crystal  symmetry  case  functional  result
ZrAg2In  Fm-3m  neutral vacancy on the In sublattice, supercell size: 32 atoms  DFT (r2SCAN)  mean density of states in a window of roughly ±0.4 eV centred on EF 0.370 states/eV per atom
TiNb2N3  P-6m2  P substituting for N (next to 6 Nb), 1 in 12  DFT-PBEsol  mean density of states in a window of roughly ±0.4 eV centred on EF 0.435 states/eV per atom
YZnSn  P63/mmc  -  DFT-PBEsol  mean density of states in a window of roughly ±0.4 eV centred on EF 0.208 states/eV per atom
Au3In4Bi3  P3m1  -  MS-B86bl  mean density of states in a window of roughly ±0.4 eV centred on EF 0.408 states/eV per atom
Ta2PdS6  C2/m  substitutional Ge impurity at the S site (site 3 of 3), substitution level 1/18  HSE06+D3(BJ)  mean density of states in a window of roughly ±0.4 eV centred on EF 0.188 states/eV per atom
NbS  P-3m1  substitutional Co impurity at the Nb site, substitution level 1/18  GFN1-xTB (tight binding)  mean density of states in a window of roughly ±0.4 eV centred on EF 1.527 states/eV per atom
Hf6IrSb2  P31m  In substituting for Sb, 1 in 6  DFT-PBEsol  mean density of states in a window of roughly ±0.4 eV centred on EF 0.699 states/eV per atom
Y6In2O  Fm-3m  -  vdW-DF-cx  mean density of states in a window of roughly ±0.4 eV centred on EF 0.897 states/eV per atom
FeMo3B4  Pm  -  DFT (r2SCAN)  mean density of states in a window of roughly ±0.4 eV centred on EF 0.490 states/eV per atom; degree of spin polarisation around EF 1.00 %; largest on-site spin moment 2.428 Bohr magnetons
TaIr  Pmma  substitutional vanadium impurity at the Ir site (site 1 of 2), substitution level 1/12  DFT (LDA)  mean density of states in a window of roughly ±0.4 eV centred on EF 0.811 states/eV per atom
VIr2Zn  P4/mmm  -  HSE12  mean density of states in a window of roughly ±0.4 eV centred on EF 0.391 states/eV per atom
ordered W0.625Mo0.375  Pmm2  neutral vacancy on the Mo sublattice (next to 6 Mo and 2 W), supercell size: 32 atoms  DFT-PBEsol  mean density of states in a window of roughly ±0.4 eV centred on EF 0.557 states/eV per atom
NbWMoS6  P3m1  substitutional Sb impurity at the S site (site 1 of 6), substitution level 1/24  DFT (LDA)  mean density of states in a window of roughly ±0.4 eV centred on EF 0.240 states/eV per atom
Ag5Pb2O6  P-31m  substitutional Al impurity at the Pb site, substitution level 1/4  DFT (r2SCAN)  mean density of states in a window of roughly ±0.4 eV centred on EF 0.068 states/eV per atom
Co7Pt  Fm-3m  -  PBEsol+SOC  mean density of states in a window of roughly ±0.4 eV centred on EF 1.191 states/eV per atom; largest on-site spin moment 1.774 Bohr magnetons; magnitude of the largest atomic orbital magnetic moment 0.081 Bohr magnetons
MgScIrNi  F-43m  -  N12  mean density of states in a window of roughly ±0.4 eV centred on EF 0.434 states/eV per atom
Ca3Pt6B2Si  C2/m  -  hybrid DFT (HSE06)  mean density of states in a window of roughly ±0.4 eV centred on EF 0.273 states/eV per atom
Ti5Co6Cu  C2/m  neutral Ti vacancy (site 1 of 3), 24-atom cell  DFT (LDA)  mean density of states in a window of roughly ±0.4 eV centred on EF 0.720 states/eV per atom
Sc6PtSn2  P31m  substitutional Cd impurity at the Sn site, substitution level 1/12  DFT (r2SCAN)  mean density of states in a window of roughly ±0.4 eV centred on EF 1.131 states/eV per atom
Hf2Nb2TiC5  R-3m  substitutional Zr impurity at the Hf site, dopant: Zr, 25%  DFT (r2SCAN)  mean density of states in a window of roughly ±0.4 eV centred on EF 0.237 states/eV per atom
Nb14MoRh  P4/mmm  substitutional W impurity at the Nb site (site 1 of 5), substitution level 1/28  DFT-PBEsol  mean density of states in a window of roughly ±0.4 eV centred on EF 0.993 states/eV per atom
Fe3Co4Al  P4/mmm  -  DFT (r2SCAN)  mean density of states in a window of roughly ±0.4 eV centred on EF 0.239 states/eV per atom; degree of spin polarisation around EF 18.12 %; largest on-site spin moment 3.004 Bohr magnetons
Fe2Al3Si  Fd-3m  substitutional Ga impurity at the Al site, substitution level 1/12  DFT-PBEsol  mean density of states in a window of roughly ±0.4 eV centred on EF 0.599 states/eV per atom
ZrPtSi2  Cmcm  substitutional Ga impurity at the Si site (3-fold site), substitution level 1/36  HISS  mean density of states in a window of roughly ±0.4 eV centred on EF 0.184 states/eV per atom